Calculated properties

* PrTiN$_{2}$ [Pmmn]: r²SCAN bulk modulus B 177 GPa
* CoO2 [C2/m]: spin-polarised G₀W₀@HSE06 energy of the lowest unoccupied d state relative to the CBM (G0W0 on HSE06) 0.00 eV
* Mn3Al4Si2 [C2]: the RPA on formation and cohesion (on r²SCAN's orbitals) RPA cohesive energy 3.44 eV atom⁻¹
* NdFeRu [Imma]: r²SCAN noncollinear stabilization energy relative to the most stable collinear configuration 0.0 meV per magnetic atom, non-collinear energy gain ΔE at fixed cell and atomic positions 0.0 meV per magnetic atom, noncoplanar stabilization energy relative to the most stable coplanar or collinear spin configuration 0.0 meV per magnetic atom, energy lowering from the trial's own spin structure to the most stable one found, whether collinear or non-collinear 0.0 meV per magnetic atom, E$_{FM}$ − E$_{min}$ (minimum over collinear and non-collinear orders) 0.0 meV per magnetic atom
* Hf$_{2}$Ni [I4/mcm]: r²SCAN magnetization M 0.00 μB per atom
* MoCoSi [Pnma], (210) surface: r²SCAN E$_{vac}$ − E$_{F}$ 4.83 eV
* Ni$_{3}$Ir$_{2}$(01$\bar{1}$2) [R$\bar{3}$m]: r²SCAN surface formation energy 2.43 J/m²
* L12 Ni$_{3}$Pt: r²SCAN calculated bandgap 0.00 eV